Computed values

RhCl(PF3)2* dissociation to Rh(PF3)2* + Cl* on CH3/Rh(211) with 7.9 CH3 species/nm², in-plane cell area 1.78 nm² by rev-vdW-DF2 (remark: this method missed its lab check on clean surfaces' barriers; the layer rearranges into a higher form than its reference, and a lower one may exist; a pose with a barely broken bond is lower; an adsorbed state may be short-lived; the barrier may be too high, as the path starts above the reactants' lowest state; the saddle has no imaginary mode on a rigid slab; the search may have missed a lower arrangement of the layer) => energy barrier for the surface reaction from the adsorbed initial state 0.61 eV
surface reaction (CH3)2NNH2(ads) → N(CH3)2(ads) + NH2(ads) on NH-covered Ir(111) (7.8 NH per nm²), in-plane cell area 1.03 nm² by rev-vdW-DF2 (remark: this method missed its lab check on clean surfaces' barriers; the layer has a lower arrangement that the search missed) => energy barrier for the surface reaction from the adsorbed initial state 0.71 eV